DFT results

Calculations on SbCl5 (space group P63/mmc) (P = 1.5 GPa) with DD-RSH-CAM yield a theoretical E_g^dir of 4.433 eV.
With HSE06, we obtain for Na2SiN2 (space group C2/m) (on the lattice of Na2CN2) a theoretical E_g^dir of 2.260 eV.
Calculations on ordered PbS0.75Te0.25 (space group C2/m) (+1.5% axial strain in the [100] direction) with PBEsol yield a theoretical E_g^dir of 0.362 eV.
With HSE06, we obtain for ordered Hg0.5Cd0.5Te (space group P-4m2) a theoretical E_g^dir of 0.733 eV.
With HSE06, we obtain for RuAsSe (space group P21) (under biaxial strain of +1% in the (001) plane) a theoretical E_g^dir of 1.915 eV, a strain-induced change in total energy of 3.745 meV atom⁻¹ and an average in-plane stress (tensile positive) of 3.550 GPa.
With DD-RSH-CAM, we obtain for C14H10N2 (space group P21/c) a theoretical E_g^dir of 4.592 eV.
With HSE06, we obtain for Sr3SnGe5P6 (space group Cm) a theoretical E_g^dir of 0.574 eV.
Calculations on MgPbSSe (space group P-6m2) (under biaxial strain of +1.6% in the (0001) plane) with GW (G0W0 from PBE) yield a theoretical E_g^dir of 1.219 eV.
Calculations on Cs4Au2AsP (space group Amm2) (-0.8% axial strain in the [100] direction) with HSE06 yield a theoretical E_g^dir of 1.488 eV and a direction-averaged hole mass m_h (harmonic mean) of 0.927 m0.
Calculations on MgIn2Se4 (space group R-3m) with HSE06+D3 yield a theoretical E_g^dir of 1.373 eV.
With evGW0@PBEsol, we obtain for C8H4N2S2 (space group P21/c) a theoretical E_g^dir of 5.191 eV.
Calculations on C7H6Cl4N2O2 (space group Cc) (P = 2 GPa) with DSH yield a theoretical E_g^dir of 5.415 eV.